DFT results

Crystal, System, Method, Remark, Result
bare amorphous InGaZnO4, "reaction Ta(NMe2)5 → Ta(NMe2)4* + NMe2* (dissociative adsorption), 1.16 nm² slab cell", transition-state theory on r2SCAN+rVV10, this method missed its lab check on barriers; one patch of a glass that a learned potential made; other bonds change too, "lg(k/s⁻¹), adsorbed state → TS, at 100 °C 4.2; lg(k/s⁻¹), adsorbed state → TS, at 200 °C 5.9; lg(k/s⁻¹), adsorbed state → TS, at 300 °C 7.0; lg(k/s⁻¹), adsorbed state → TS, at 400 °C 7.8"
gas-phase dissociative ionization e⁻ + AlMe2(NH2) → AlMe2⁺ + NH2 + 2 e⁻, -, B2GP-PLYP-D3(BJ)//ωB97X-D3(BJ), not checked against measurements, 0 K thermochemical limit for the reaction 10.75 eV
amorphous In-Ga-Zn-O (In:Ga:Zn = 3:1:1), "H atom (neighbours Zn at 1.67 Å (which has 4 O), In at 1.94 Å (5 O); nearest O at 2.76 and 2.77 Å) at interstitial H (charge -1; as H on metal; nearest metals Zn at 1.7 Å, In at 1.9 Å, In at 3.0 Å, In at 3.3 Å and Ga at 3.4 Å)", r²SCAN, "such values missed their lab check, which had only other elements; a learned potential made the glass; usually not the lowest form at this charge", C_Q (e²qQ/h) of ²H 0.063 MHz; electric field gradient asymmetry parameter 0.27
GeH4 adsorbed at the bare (010) face of β-Ga2O3, 0.73 intact molecules per nm², rev-vdW-DF2//r2SCAN+rVV10, "not checked against measurements; the surface is metastable, as it has a lower form; at best metastable, as a reacted form is lower in r2SCAN+rVV10", binding energy to the surface (negative if bound) -0.57 eV